Calculated properties

crystal; space group; case; method; result
ruthenium monosilicide (RuSi); Pm-3m, no. 221; H at a vacancy trap on the Si sublattice, H coordinated by 2 Ru and 2 Si; r²SCAN; "minimum H-Ru distance 1.76 Å; minimum H-Si distance 2.28 Å; distance from H to the nearest ideal Si lattice site (vacant) 1.08 Å"
interstitial H at the asymmetric 70° grain boundary (10 -6 -4 1)/(8 -6 -2 -9) in hcp Ru; -; site ranked 80 of 112 from the most stable by a learned potential, 0.99 solute atoms per nm²; r²SCAN; "shortest H–Ru interatomic distance 1.83 Å; net atomic charge of the H solute from Bader analysis -0.24 e; atomic volume of the H solute (Voronoi) 9.4 Å^3"